DFT results

Within HSE06 hybrid DFT, the Cl–F complex (Cl_O–F_O) in alpha-Al2O3 (most stable geometry for each charge state) (remark: the pair may not be bound; its two charges lie on unlike sites or axes; not checked against measurements) is found to have a (+2/0) charge transition level above the VBM at -1.5% hydrostatic volume change of 6.869 eV, a (+2/0) charge transition level above the VBM at +1.5% hydrostatic volume change of 6.793 eV, a (+2/0) charge transition level above the VBM at -2% biaxial strain in the (001) plane of 7.022 eV, a (+2/0) charge transition level above the VBM at +2% biaxial strain in the (001) plane of 6.405 eV, a thermodynamic transition level (+2/0) relative to the valence band maximum, uniaxial stress along [100] giving -1% strain, energetically preferred orientation of 6.844 eV and a thermodynamic transition level (+2/0) relative to the valence band maximum, uniaxial stress along [100] giving +1% strain, energetically preferred orientation of 6.742 eV.

Mg on Ga's site next to Mg on Ga's site in wurtzite GaN in P63mc (in its lowest form at each charge) was studied in HSE06 hybrid DFT (remark: the pair may not be bound; not checked against measurements), where its (-1/-2) charge transition level above the VBM at -1.5% hydrostatic volume change equals 0.912 eV, its (-1/-2) charge transition level above the VBM at +1.5% hydrostatic volume change equals 0.916 eV, its (-1/-2) charge transition level above the VBM at -2% biaxial strain in the (001) plane equals 0.820 eV, its (-1/-2) charge transition level above the VBM at +2% biaxial strain in the (001) plane equals 0.894 eV, its thermodynamic transition level (-1/-2) relative to the valence band maximum, uniaxial stress along [100] giving -1% strain, energetically preferred orientation equals 0.860 eV and its thermodynamic transition level (-1/-2) relative to the valence band maximum, uniaxial stress along [100] giving +1% strain, energetically preferred orientation equals 0.900 eV.